DFT results

TASK gives ZrSnS4 (space group I-4) (remark: doubtful) a hole mass (harmonic mean over directions) of 1.516 m_e.
SevenNet-0 (machine-learned potential) predicts that InWN3 (space group R3c) has a volume of 12.2 Å³/atom.
r2SCAN gives tetragonal Ti<sub>2</sub>Ni (space group No. 139) (-1.2% (001) biaxial strain) a strain normal to the (001) plane of 1.643 %.
Tersoff (force field) gives wurtzite GaN (+3% biaxial (11-20) strain at constant perpendicular cell length) an energy relative to the unstrained cell of 28.87 meV/atom and a mean in-plane stress, positive in tension of 12.69 GPa.
r2SCAN+rVV10 gives SrCa2Si (space group P4/mmm) (on the lattice of SrCa2Ga) a density of states within about 0.2 eV of the Fermi level of 0.813 states/eV per atom and a mean Fermi velocity of 3.971 10⁵ m/s.
PBEsol gives tetragonal TaAu (space group No. 129) (-2.4% strain applied along the [100] axis) (remark: doubtful) an energy relative to the unstrained cell of 7.126 meV/atom.
vdW-DF2 predicts that NiAs-type BaO (-2% (10-10) biaxial strain) has an energy relative to the unstrained cell of 7.436 meV/atom and a mean in-plane stress, positive in tension of -2.625 GPa.
EV93 predicts that orthorhombic TiSiO<sub>4</sub> (space group No. 65) (remark: doubtful) has a mean electronic relative permittivity of 5.516 and a long-wavelength refractive index (mean over directions) of 2.349.
PET-OMAD-S (machine-learned potential) gives Ca6SSe3Te2 (space group C2/m) a volume of 26.7 Å³/atom.
r2SCAN+D3(BJ)+SOC gives hexagonal ordered Rb<sub>0.5</sub>Cs<sub>0.5</sub>ScSe<sub>2</sub> (space group No. 187) a formation energy of -1.88 eV/atom.
LDA predicts that CuAgAl2Se4 (space group I-4) has a hole mass (harmonic mean over directions) of 0.333 m_e, a shear modulus (Hill average) of 25.06 GPa, a Young's modulus (Hill average) of 67.58 GPa, a highest zone-centre vibration of the computed cell of 370.1 cm⁻¹, an energy of mixing from AgAlSe2 and CuAlSe2 in the I-42d structure of 7.029 meV/atom and a Poisson's ratio (Hill average) of 0.348.
HSE06 predicts that cubic SrAlF<sub>6</sub> (space group No. 225) (+2.4% (001) biaxial strain) has a density of states within about 0.2 eV of the Fermi level of 1.569 states/eV per atom, an energy relative to the unstrained cell of 7.473 meV/atom and a mean in-plane stress, positive in tension of 2.403 GPa.
PET-OMAD-S (machine-learned potential) predicts that rhombohedral InB<sub>3</sub>Sb<sub>4</sub> (space group No. 160) (pressure: 10 GPa) has a lowest optical phonon at the zone centre (negative if imaginary) of -28.67 cm⁻¹.
MS-PBEl gives trigonal AgNi<sub>2</sub>InSb (space group No. 156) (lattice parameters set to CoNi<sub>2</sub>InSb values) a density of states within about 0.2 eV of the Fermi level of 0.326 states/eV per atom.
r2SCAN+D3(BJ) gives orthorhombic CsSnCl<sub>3</sub> (space group No. 62) an electron effective mass of 0.86 m_e.
MS0 gives cubic ZrNbAl<sub>4</sub> (space group No. 216) (+1% biaxial (001) strain at constant perpendicular cell length) a density of states within about 0.2 eV of the Fermi level of 0.370 states/eV per atom, an energy relative to the unstrained cell of 3.172 meV/atom and a mean in-plane stress, positive in tension of 3.108 GPa.